{"compound": "Ag2ZnGa6", "space_group": "C2/m", "method": "r²SCAN", "product of resistivity and electron mean free path along the least favourable axis [×10⁻¹⁶ Ω m²]": 18.9}